Simulation summary

hexagonal Co3Si [P63/mmc] by DFT (r2SCAN) → σ_abs/V for a small spherical nanoparticle in water at λ = 400–700 nm 15 μm²/μm³, σ_abs/V for a small spherical nanoparticle in water at λ = 700–1350 nm 3.7 μm²/μm³
trigonal LaZn2Sb2 [P-3m1] by r2SCAN+rVV10 → σ_abs/V for a small spherical nanoparticle in water at λ = 400–700 nm 13 μm²/μm³, σ_abs/V for a small spherical nanoparticle in water at λ = 700–1350 nm 6.5 μm²/μm³
cubic TaFeIrAl [F-43m] by DFT (r2SCAN) → σ_abs/V for a small spherical nanoparticle in water at λ = 400–700 nm 7.8 μm²/μm³, σ_abs/V for a small spherical nanoparticle in water at λ = 700–1350 nm 4.6 μm²/μm³
WPd6Pt [Amm2] by DFT (r2SCAN) → σ_abs/V for a small spherical nanoparticle in water at λ = 400–700 nm 11 μm²/μm³, σ_abs/V for a small spherical nanoparticle in water at λ = 700–1350 nm 3.4 μm²/μm³
cubic Sr4As3 [I-43d] by r2SCAN+rVV10 → σ_abs/V for a small spherical nanoparticle in water at λ = 400–700 nm 3.7 μm²/μm³, σ_abs/V for a small spherical nanoparticle in water at λ = 700–1350 nm 13 μm²/μm³
Mo3Ir5 [Amm2] by DFT (r2SCAN) → σ_abs/V for a small spherical nanoparticle in water at λ = 400–700 nm 6.5 μm²/μm³, σ_abs/V for a small spherical nanoparticle in water at λ = 700–1350 nm 3.0 μm²/μm³
tetragonal Ta3VMn2 [P4/mmm] by DFT (r2SCAN) → σ_abs/V for a small spherical nanoparticle in water at λ = 400–700 nm 9.4 μm²/μm³, σ_abs/V for a small spherical nanoparticle in water at λ = 700–1350 nm 4.4 μm²/μm³
tetragonal Ca2NiRh3Sn4 [P-4m2] by DFT (r2SCAN) → σ_abs/V for a small spherical nanoparticle in water at λ = 400–700 nm 30 μm²/μm³, σ_abs/V for a small spherical nanoparticle in water at λ = 700–1350 nm 5.6 μm²/μm³
TiNb2V2B6 [Cmmm] by DFT (r2SCAN) → σ_abs/V for a small spherical nanoparticle in water at λ = 400–700 nm 13 μm²/μm³, σ_abs/V for a small spherical nanoparticle in water at λ = 700–1350 nm 4.8 μm²/μm³
tetragonal La2IrPd3Sb4 [P-4m2] by DFT (r2SCAN) → σ_abs/V for a small spherical nanoparticle in water at λ = 400–700 nm 18 μm²/μm³, σ_abs/V for a small spherical nanoparticle in water at λ = 700–1350 nm 7.4 μm²/μm³
orthorhombic Y3Pt2Al9 [Immm] by DFT (r2SCAN) → σ_abs/V for a small spherical nanoparticle in water at λ = 400–700 nm 13 μm²/μm³, σ_abs/V for a small spherical nanoparticle in water at λ = 700–1350 nm 4.7 μm²/μm³
tetragonal ordered NiGa0.8Al0.2 [P4/mmm] by DFT (r2SCAN) → σ_abs/V for a small spherical nanoparticle in water at λ = 400–700 nm 21 μm²/μm³, σ_abs/V for a small spherical nanoparticle in water at λ = 700–1350 nm 11 μm²/μm³
tetragonal Mg2Ir [I4/mmm] by DFT (r2SCAN) → σ_abs/V for a small spherical nanoparticle in water at λ = 400–700 nm 21 μm²/μm³, σ_abs/V for a small spherical nanoparticle in water at λ = 700–1350 nm 5.5 μm²/μm³
Y2CoNiSi4 [Amm2] by DFT (r2SCAN) → σ_abs/V for a small spherical nanoparticle in water at λ = 400–700 nm 15 μm²/μm³, σ_abs/V for a small spherical nanoparticle in water at λ = 700–1350 nm 8.4 μm²/μm³
orthorhombic Sr2PdSi [Amm2] by DFT (r2SCAN) → σ_abs/V for a small spherical nanoparticle in water at λ = 400–700 nm 25 μm²/μm³, σ_abs/V for a small spherical nanoparticle in water at λ = 700–1350 nm 4.7 μm²/μm³
monoclinic Cu2ScSe3 [C2/m] by DFT (r2SCAN) → σ_abs/V for a small spherical nanoparticle in water at λ = 400–700 nm 12 μm²/μm³, σ_abs/V for a small spherical nanoparticle in water at λ = 700–1350 nm 12 μm²/μm³
cubic CeN [Fm-3m] by DFT (r2SCAN) → σ_abs/V for a small spherical nanoparticle in water at λ = 400–700 nm 13 μm²/μm³, σ_abs/V for a small spherical nanoparticle in water at λ = 700–1350 nm 14 μm²/μm³
orthorhombic Pt2HfGe [Cmcm] by DFT (r2SCAN) → σ_abs/V for a small spherical nanoparticle in water at λ = 400–700 nm 9.9 μm²/μm³, σ_abs/V for a small spherical nanoparticle in water at λ = 700–1350 nm 5.5 μm²/μm³
monoclinic Ta3CS3 [P21/m] by DFT (r2SCAN) → σ_abs/V for a small spherical nanoparticle in water at λ = 400–700 nm 16 μm²/μm³, σ_abs/V for a small spherical nanoparticle in water at λ = 700–1350 nm 5.1 μm²/μm³
tetragonal V2Au3 [P4/nmm] by DFT (r2SCAN) → σ_abs/V for a small spherical nanoparticle in water at λ = 400–700 nm 11 μm²/μm³, σ_abs/V for a small spherical nanoparticle in water at λ = 700–1350 nm 5.1 μm²/μm³
orthorhombic YRu2Ge3 [Cmcm] by DFT (r2SCAN) → σ_abs/V for a small spherical nanoparticle in water at λ = 400–700 nm 13 μm²/μm³, σ_abs/V for a small spherical nanoparticle in water at λ = 700–1350 nm 5.9 μm²/μm³
orthorhombic Mg3Au2Al [Ibam] by DFT (r2SCAN) → σ_abs/V for a small spherical nanoparticle in water at λ = 400–700 nm 15 μm²/μm³, σ_abs/V for a small spherical nanoparticle in water at λ = 700–1350 nm 2.0 μm²/μm³
DyCu4Au [F-43m] by DFT (r2SCAN) → σ_abs/V for a small spherical nanoparticle in water at λ = 400–700 nm 16 μm²/μm³, σ_abs/V for a small spherical nanoparticle in water at λ = 700–1350 nm 9.2 μm²/μm³
cubic ordered Sr0.5Ca0.5Pd [Fm-3m] by DFT (r2SCAN) → σ_abs/V for a small spherical nanoparticle in water at λ = 400–700 nm 35 μm²/μm³, σ_abs/V for a small spherical nanoparticle in water at λ = 700–1350 nm 4.5 μm²/μm³
AuSnS2 [R-3m] by r2SCAN+rVV10 → σ_abs/V for a small spherical nanoparticle in water at λ = 400–700 nm 8.4 μm²/μm³, σ_abs/V for a small spherical nanoparticle in water at λ = 700–1350 nm 6.6 μm²/μm³
tetragonal CaMg2Cu4 [I4/mmm] by DFT (r2SCAN) → σ_abs/V for a small spherical nanoparticle in water at λ = 400–700 nm 23 μm²/μm³, σ_abs/V for a small spherical nanoparticle in water at λ = 700–1350 nm 2.5 μm²/μm³
orthorhombic Ti2Co [Cmcm] by DFT (r2SCAN) → σ_abs/V for a small spherical nanoparticle in water at λ = 400–700 nm 11 μm²/μm³, σ_abs/V for a small spherical nanoparticle in water at λ = 700–1350 nm 3.7 μm²/μm³
tetragonal ScNi2Ag [P4/mmm] by DFT (r2SCAN) → σ_abs/V for a small spherical nanoparticle in water at λ = 400–700 nm 11 μm²/μm³, σ_abs/V for a small spherical nanoparticle in water at λ = 700–1350 nm 2.3 μm²/μm³
tetragonal Y2Pd4P3 [I-4m2] by DFT (r2SCAN) → σ_abs/V for a small spherical nanoparticle in water at λ = 400–700 nm 17 μm²/μm³, σ_abs/V for a small spherical nanoparticle in water at λ = 700–1350 nm 5.3 μm²/μm³
tetragonal Sr6P3O2 [I4/mmm] by r2SCAN+rVV10 → σ_abs/V for a small spherical nanoparticle in water at λ = 400–700 nm 2.7 μm²/μm³, σ_abs/V for a small spherical nanoparticle in water at λ = 700–1350 nm 7.6 μm²/μm³
trigonal Ba3N2 [P-3m1] by r2SCAN+rVV10 → σ_abs/V for a small spherical nanoparticle in water at λ = 400–700 nm 17 μm²/μm³, σ_abs/V for a small spherical nanoparticle in water at λ = 700–1350 nm 10 μm²/μm³
orthorhombic ordered W0.75Mo0.25 [Immm] by DFT (r2SCAN) → σ_abs/V for a small spherical nanoparticle in water at λ = 400–700 nm 10 μm²/μm³, σ_abs/V for a small spherical nanoparticle in water at λ = 700–1350 nm 5.3 μm²/μm³